Computed values

bare Co(0001), surface Co atom (bonded to 9 Co, and to Ge of the adsorbate; level with the adsorbate-free surface's top heavy atom; one of 2 alike) beside reacted GeCl4 (split into Ge (on Co) and 4 × Cl (on Co)), coverage 1.19 per nm² by r2SCAN+rVV10 (remark: other products may be lower) => minimum Co–Co bond length 2.37 Å, maximum Co–Co bond length 2.54 Å, Co–Ge bond length to the adsorbate 2.35 Å